crystal & symmetry & system & functional & cell volume per atom [Å^3/atom] \\
\hline
ordered CdSe0.5S0.5 & P-4m2, no. 115 & 1 + 1 superlattice & Stillinger-Weber (force field) & 26.2 \\
Pb2CuO2F2 & I4/mmm, no. 139 & - & DFT-PBEsol & 14.4 \\
LuPd2Au & C2/m, no. 12 & - & r2SCAN+SOC & 17.1 \\
Mg2ZnCo2O5 & Imm2, no. 44 & - & DFT-HSE06 & 11.9 \\